With r2SCAN+U, we obtain for Ba2CoSbO6 in P-6m2, No. 187 a B0 of 118 GPa.